Computed values

[rev-vdW-DF2] BC8 carbon: modulus of rigidity (Hill average) = 509.7 GPa, modulus of elasticity (Hill average) = 1059 GPa, energy relative to the P63/mmc phase = 681.7 meV per atom, Hill-averaged Poisson ratio = 0.039, theoretical Vickers hardness (H_v, empirical model) = 76.97 GPa; vs experiment: C (diamond, Fd-3m): shear modulus 530 GPa, Young's modulus 1000 GPa (298 K), Poisson's ratio 0.068 (from Voigt-averaged single-crystal constants), Vickers hardness 10000 kgf/mm² (CVD diamond)